Simulation summary

| Compound | Case | Method | Remark | Result |
|---|---|---|---|---|
| low-density a-InGaZnO4 model with ρ = 5.24 g·cm⁻³ | O atom (bonded to 1 In, 2 Ga and 1 Zn at 1.93 to 2.27 Å), pristine structure from quench run 3 | HSE06 on r2SCAN geometries | such values missed their lab check; a learned potential made the glass | NQCC C_Q for ¹⁷O 0.98 MHz |
| a-InZnO (In:Zn = 1:3) | O atom (bonded to 2 In and 2 Zn; 3.50 Å from the defect) at interstitial H (charge -1; as a hydroxyl; nearest metals Zn at 2.2 Å, Zn at 2.3 Å, In at 2.5 Å, In at 2.6 Å and In at 2.6 Å) | HSE06 on r2SCAN geometries | such values missed their lab check; a learned potential made the glass; it may ionize in a larger cell; metals trap two of the electrons, and in HSE06 such forms are almost never as stable as charge +1; includes a lasting rearrangement of the glass | NQCC C_Q for ¹⁷O -2.21 MHz |
| amorphous Ga2O3 | O atom (bonded to 3 Ga; 2.41 Å from the defect) at an O vacancy holding two H (charge +2; as one H on metal and a hydroxyl; the missing O was bonded to 4 Ga; nearest metals Ga at 1.8 Å, Ga at 2.1 Å, Ga at 2.2 Å, Ga at 2.4 Å and Ga at 3.3 Å) | HSE06 on r2SCAN geometries | such values missed their lab check; a learned potential made the glass | NQCC C_Q for ¹⁷O 5.57 MHz |
| amorphous In-Ga-Zn oxide (In:Ga:Zn = 10:1:1) | O atom (bonded to 4 In; 3.11 Å from the defect) at an O vacancy holding two H (charge 0; as two H on metals; the missing O was bonded to 4 In; nearest metals In at 2.1 Å, In at 2.2 Å, In at 2.3 Å, In at 2.3 Å and In at 3.4 Å) | HSE06 on r2SCAN geometries | such values missed their lab check; a learned potential made the glass | NQCC C_Q for ¹⁷O 1.88 MHz |
| a-InGaZnO (In:Ga:Zn = 1:1:2) | O atom (bonded to 1 In, 1 Ga and 2 Zn at 1.86 to 2.24 Å), pristine structure from quench run 5 | r2SCAN with semicore states | such values missed their lab check; a learned potential made the glass | NQCC C_Q for ¹⁷O 3.46 MHz |
| amorphous In-Ga oxide (In:Ga = 1:1) | O atom (bonded to 3 In and 1 Ga at 1.85 to 2.42 Å), defect-free, quenched sample 3 | HSE06 on r2SCAN geometries | such values missed their lab check; a learned potential made the glass | NQCC C_Q for ¹⁷O 2.95 MHz |
| a-InGaZnO (In:Ga:Zn = 3:1:1) | O atom (bonded to 2 In and 1 Ga at 1.84 to 2.15 Å) (the higher in coupling of 2 such), pristine structure from quench run 2 | LAK on r2SCAN geometries | such values missed their lab check; a learned potential made the glass | NQCC C_Q for ¹⁷O 3.86 MHz |
| a-InGaZnO (In:Ga:Zn = 1:3:6) | O atom (bonded to 1 Ga and 2 Zn at 1.80 to 1.91 Å), pristine structure from quench run 3 | r2SCAN meta-GGA | such values missed their lab check; a learned potential made the glass | NQCC C_Q for ¹⁷O 3.82 MHz; electric field gradient asymmetry parameter 0.70 |
| a-InGaZnO (In:Ga:Zn = 1:3:2) | O atom (bonded to 1 In and 3 Zn at 1.99 to 2.11 Å), pristine structure from quench run 5 | r2SCAN with semicore states | such values missed their lab check; a learned potential made the glass | NQCC C_Q for ¹⁷O -2.62 MHz |
| a-InGaZnO (In:Ga:Zn = 2:1:2) | O atom (bonded to 3 Zn; 3.94 Å from the defect) at interstitial H (charge +1; as a hydroxyl; nearest metals In at 2.5 Å, Ga at 2.7 Å, In at 2.7 Å, In at 2.9 Å and Ga at 2.9 Å) | LAK on r2SCAN geometries | such values missed their lab check; a learned potential made the glass | NQCC C_Q for ¹⁷O 3.46 MHz |
| a-InGaZnO (In:Ga:Zn = 1:2:1) | O atom (bonded to 3 Ga; 2.96 Å from the defect) at interstitial H (charge -1; as a hydroxyl; nearest metals Zn at 2.5 Å, Zn at 2.5 Å, Zn at 2.5 Å, Ga at 3.2 Å and Ga at 3.2 Å) | r2SCAN meta-GGA | such values missed their lab check; a learned potential made the glass; metals trap two of the electrons, and in HSE06 such forms are almost never as stable as charge +1; includes a lasting rearrangement of the glass | NQCC C_Q for ¹⁷O 5.57 MHz; electric field gradient asymmetry parameter 0.45 |
| a-InGaO (In:Ga = 1:2) | O atom (bonded to 1 In and 2 Ga; 3.20 Å from the defect) at interstitial H (charge -1; as a hydroxyl; nearest metals In at 2.4 Å, In at 2.7 Å, In at 2.7 Å, In at 2.8 Å and In at 3.0 Å) | r2SCAN meta-GGA | such values missed their lab check; a learned potential made the glass; it may ionize in a larger cell; metals trap two of the electrons, and in HSE06 such forms are almost never as stable as charge +1; includes a lasting rearrangement of the glass | NQCC C_Q for ¹⁷O 4.62 MHz; electric field gradient asymmetry parameter 0.74 |
| a-InGaZnO (In:Ga:Zn = 2:3:1) | O atom (bonded to 2 Ga and 1 Zn; to 2 Ga and 2 Zn without the defect; 2.46 Å from the defect) at an O vacancy holding one H (charge +1; as H on metal; the missing O was bonded to 1 In, 2 Ga and 1 Zn; nearest metals Ga at 2.0 Å, Ga at 2.2 Å, Zn at 2.2 Å, In at 2.6 Å and Ga at 2.9 Å) | HSE06 on r2SCAN geometries | such values missed their lab check; a learned potential made the glass; includes a lasting rearrangement of the glass | NQCC C_Q for ¹⁷O 6.32 MHz |
| a-InGaZnO (In:Ga:Zn = 4:2:3) | O atom (bonded to 3 In and 1 Zn; 2.67 Å from the defect) at interstitial H (charge -1; as H on metal; nearest metals In at 1.7 Å, In at 2.1 Å, Zn at 2.9 Å, Ga at 3.0 Å and In at 3.1 Å) | HSE06 on r2SCAN geometries | such values missed their lab check; a learned potential made the glass; usually not the lowest form at this charge | NQCC C_Q for ¹⁷O -2.24 MHz |
| a-InGaZnO (In:Ga:Zn = 4:1:1) | O atom (bonded to 4 In at 2.12 to 2.40 Å), pristine structure from quench run 4 | r2SCAN with semicore states | such values missed their lab check; a learned potential made the glass | NQCC C_Q for ¹⁷O 2.50 MHz |
| a-InZnO (In:Zn = 5:1) | O atom (bonded to 4 In; 3.89 Å from the defect) at interstitial H (charge -1; as a hydroxyl; nearest metals In at 2.7 Å, In at 2.8 Å, In at 2.8 Å, In at 2.8 Å and In at 2.9 Å) | r2SCAN meta-GGA | such values missed their lab check; a learned potential made the glass; metals trap two of the electrons, and in HSE06 such forms are almost never as stable as charge +1; includes a lasting rearrangement of the glass; the sign means little, as η is near 1 | NQCC C_Q for ¹⁷O 1.78 MHz; electric field gradient asymmetry parameter 0.99 |
| a-InGaZnO (In:Ga:Zn = 2:1:1) | O atom (bonded to 1 In and 3 Zn; 2.93 Å from the defect) at an O vacancy (charge 0; the missing O was bonded to 1 In, 1 Ga and 1 Zn; nearest metals Zn at 1.5 Å, Ga at 1.7 Å, In at 2.1 Å, Ga at 2.9 Å and Zn at 3.5 Å) | LAK on r2SCAN geometries | such values missed their lab check; a learned potential made the glass | NQCC C_Q for ¹⁷O -2.01 MHz |
| a-InZnO (In:Zn = 1:2) | O atom (bonded to 1 In and 3 Zn; to 1 In and 2 Zn without the defect; 3.51 Å from the defect) at interstitial H (charge -1; as a hydroxyl; nearest metals Zn at 2.5 Å, Zn at 2.5 Å, In at 2.5 Å, Zn at 2.6 Å and Zn at 2.8 Å) | r2SCAN meta-GGA | such values missed their lab check; a learned potential made the glass; metals trap two of the electrons, and in HSE06 such forms are almost never as stable as charge +1 | NQCC C_Q for ¹⁷O 1.67 MHz; electric field gradient asymmetry parameter 0.75 |
| a-InGaZnO (In:Ga:Zn = 1:1:4) | O atom (bonded to 1 Ga and 3 Zn; 3.56 Å from the defect) at an O vacancy holding one H (charge +1; as H on metal; the missing O was bonded to 4 Zn; nearest metals Zn at 1.9 Å, Zn at 2.1 Å, Zn at 2.4 Å, Zn at 2.8 Å and Zn at 2.9 Å) | r2SCAN meta-GGA | such values missed their lab check; a learned potential made the glass | NQCC C_Q for ¹⁷O 1.91 MHz; electric field gradient asymmetry parameter 0.75 |
| a-InZnO (In:Zn = 1:1) | O atom (bonded to 4 In at 2.09 to 2.45 Å), pristine structure from quench run 3 | LAK on r2SCAN geometries | such values missed their lab check; a learned potential made the glass | NQCC C_Q for ¹⁷O -2.06 MHz |
| a-InGaO (In:Ga = 1:5) | O atom (bonded to 1 In and 2 Ga; 3.22 Å from the defect) at an O vacancy (charge 0; the missing O was bonded to 1 In and 2 Ga; nearest metals In at 1.5 Å, Ga at 1.8 Å, Ga at 2.5 Å, Ga at 3.4 Å and Ga at 3.7 Å) | r2SCAN meta-GGA | such values missed their lab check; a learned potential made the glass | NQCC C_Q for ¹⁷O 4.70 MHz; electric field gradient asymmetry parameter 0.79 |
| a-InZnO (In:Zn = 1:5) | O atom (of a hydroxyl; neighbours Zn at 2.01 Å (which has 4 O), Zn at 2.03 Å (4 O), Zn at 2.10 Å (4 O); H at 0.977 Å; 0.98 Å from the defect) at interstitial H (charge -1; as a hydroxyl; nearest metals In at 2.3 Å, Zn at 2.4 Å, Zn at 2.5 Å, Zn at 2.5 Å and Zn at 2.6 Å) | r2SCAN meta-GGA | such values missed their lab check; a learned potential made the glass; metals trap two of the electrons, and in HSE06 such forms are almost never as stable as charge +1 | NQCC C_Q for ¹⁷O -5.56 MHz; electric field gradient asymmetry parameter 0.12 |
| amorphous-phase In2O3 | O atom (bonded to 4 In at 2.12 to 2.28 Å), pristine structure from quench run 4 | LAK on r2SCAN geometries | such values missed their lab check; a learned potential made the glass | NQCC C_Q for ¹⁷O -2.91 MHz |
| amorphous In-Ga-Zn oxide (In:Ga:Zn = 3:1:2) | O atom (bonded to 4 In; 3.51 Å from the defect) at an O vacancy (charge 0; the missing O was bonded to 1 In, 2 Ga and 1 Zn; nearest metals In at 1.7 Å, Ga at 2.0 Å, Zn at 2.1 Å, Ga at 2.2 Å and In at 3.7 Å) | HSE06 on r2SCAN geometries | such values missed their lab check; a learned potential made the glass; it may ionize in a larger cell | NQCC C_Q for ¹⁷O -2.95 MHz |